formula	system	functional	remark	average change in tungsten 4f binding energy from its perfect-crystal value for 3 atoms 2.5 Å from the defect center (initial-state approximation) [eV]	initial-state shift in Se 3d core-electron binding energy (ΔCEBE) from its perfect-crystal value, for a single atom 3.2 Å from the defect center [eV]	average change in selenium 3d binding energy from its perfect-crystal value for 6 atoms 3.3 Å from the defect center (initial-state approximation) [eV]	average change in selenium 3d binding energy from its perfect-crystal value for 3 atoms 3.8 Å from the defect center (initial-state approximation) [eV]	average change in tungsten 4f binding energy from its perfect-crystal value for 2 atoms 4.1 Å from the defect center (initial-state approximation) [eV]	average change in selenium 3d binding energy from its perfect-crystal value for 4 atoms 4.6 Å from the defect center (initial-state approximation) [eV]
2H-WSe$_{2}$	Cl substituting for Se, 2H polytype, at the measured lattice, charge +1	r2SCAN meta-GGA	such values missed their lab check, which had only other elements	0.66	0.46	0.39	0.17	0.38	0.44